With DSH, we obtain for C10Cl8 (P21/c) a theoretical bandgap energy of 4.18 eV.

In experiments on unstrained InGaO3 (β-Ga2O3 type, C2/m), the band gap is 3.3 eV (approximate). With M06-HF, we obtain for InGaO3 II (+2.25% shear strain between [1-100] and [0001]) a theoretical bandgap energy of 11.34 eV.